Crystal; Symmetry; Functional; Average electron effective mass [m₀]
KBrCl2; R-3m; HSE06; 1.00
ordered Sr0.75Ba0.25S; Pm-3m; PBEsol; 0.41
Cs3AuCl2; I4/mmm; rev-vdW-DF2; 0.45
MgCd2ZnS4; R3m; HSE03; 0.19